A film with its surfaces parallel to the (100) planes of BaAg2GaGe (approximately 9 Å thick, indexed in the ordered unit cell, with Zn on the outermost Ag sites) was studied in r2SCAN meta-GGA (remark: doubtful), where its mean density of states in a window of roughly ±0.2 eV centred on EF equals 0.557 states/eV per atom.
Mg2Cd3Se2Te3 in Cm was studied in DFT (PBEsol), where its lowest optical phonon frequency at Γ (imaginary shown as negative) equals 33.21 1/cm.
K2Li2ZrTe4 in C222 was studied in DFT (PBEsol), where its theoretical maximum bandgap in the neighbourhood of the Fermi energy equals 1.349 eV and its theoretical E_gap (HOMO-LUMO) equals 1.349 eV.
Within PBEsol+DMFT, lead at the indium position (Pb(In)) in TiAl3-type Pd3In in I4/mmm (1 out of 8) is found to have a largest long-lived d-shell local moment in the paramagnetic state of 0.019 μB and a largest equal-time local magnetic moment of any d shell of 0.686 μB.
Selenium at the gallium position (Se(Ga)) in TlSe-type InGaTe2 (1 out of 8) was studied in MS0 (remark: doubtful: it includes the strain energy of another functional's geometry), where its substitutional energy equals 2.16 eV.
Within r²SCAN+D3(BJ)-ATM, S substituting for Se (site 2 of 10) in a sheet of Hf3ZrTiSe10 (1 in 20) is found to have a substitutional energy of -0.49 eV.
Within rev-vdW-DF2, SrAlInGe2O8 in P3 is found to have an effective mass of electrons of 0.42 m0.
The (010) surface of NaMoO3F in P21/m (7.4 Å film) was studied in DFT-LDA, where its theoretical VBM–CBM gap equals 3.20 eV.
Within HSE06 hybrid DFT, cadmium at the indium position (Cd(In)) (6-fold site) in LaPdIn4 in P21/m (1 out of 16) is found to have a mean density of states in a window of roughly ±0.4 eV centred on EF of 0.289 states/eV per atom.
Within r²SCAN+D3(BJ), a nanosheet of Ag2BrCl3 in Pm (layer count 5) is found to have a mean density of states in a window of roughly ±0.2 eV centred on EF of 0.789 states/eV per atom.
Within r2SCAN meta-GGA, a neutral platinum-on-iron antisite defect (Pt(Fe)) in TiMnFePt in F-43m (32-site supercell) is found to have a mean density of states in a window of roughly ±0.4 eV centred on EF of 0.440 states/eV per atom, a spin polarisation of the electronic states near the Fermi level of 32.26 %, a net magnetic moment of the simulation cell (spin only) of 41.69 μB and a highest spin magnetic moment among all atomic sites of 3.728 μB.
Within HSE06 hybrid DFT, a (110) slab of ScCoCuIn in F-43m (6.6 Å thin film) is found to have a theoretical VBM–CBM gap of 0.00 eV.
Within DFT (PBEsol), RhNiCu2 in I-4m2 (remark: without LO-TO splitting) is found to have a top zone-centre optical mode of 267 1/cm.
Within r2SCAN meta-GGA, tungsten at the tantalum position (W(Ta)) in K3ScTa2O9 in P-3m1 (doped with 25% tungsten) is found to have a lattice parameter a of 5.707 Å, a lattice constant c of 7.010 Å, a doped-site bond distance d_avg, averaged over the 6 nearest neighbours of 1.930 Å and a ΔV/V (per-atom volumes) of -1.212 %.
Within DFT (PBEsol), bismuth at the ruthenium position (Bi(Ru)) in B2 RuAl (1 out of 16) is found to have a mean density of states in a window of roughly ±0.4 eV centred on EF of 0.620 states/eV per atom.
A (110) slab of RbLiZnO2 in C2/m (12.7 Å thin film) was studied in HSE06 hybrid DFT, where its electron affinity (EA) equals 1.17 eV.